formula  system  functional  remark  isotropic part of the ¹³⁹La hyperfine tensor [MHz]  b(¹³⁹La) (A∥ = a_iso + 2b) [MHz]
hexagonal lanthanum(III) oxide  Zn at the La position (ZnLa), charge +2, spin 3/2, about C3v symmetry, nucleus: La with 7 O at 2.34 to 2.76 Å, 2.75 Å from the atom with the most spin, mean of 3 alike  PBEsol on HSE06 geometries  a lower, rearranged state exists; the ground state is unsure; the isotropic part lacks core polarization  -5.62  0.45